DFT results

With DFT (r2SCAN), we obtain for the point defect Ta_Nb in NbS in P-6m2 (25% Ta) an electronic density of states near the Fermi level (within about 0.4 eV) of 0.573 states/eV per atom.

Calculations on the neutral point defect S_Hf (next to 3 Se and 3 Te) in Hf2SSe2Te in P3m1 (24-atom cell, from the pure elements) with MACE-MPA-0 (machine-learned potential) (remark: doubtful: it includes the strain energy of another functional's geometry) yield a formation energy E_f of 3.72 eV.

With WC, we obtain for a (001)-oriented film of ScN (about 11 Å thick) an electronic density of states near the Fermi level (within about 0.2 eV) of 0.015 states/eV per atom.

With MACE-MPA-0 (machine-learned potential), we obtain for the (10-11) surface of Ni3S2 in R32 (12.0 Å film) a surface energy σ of 0.74 J m-2.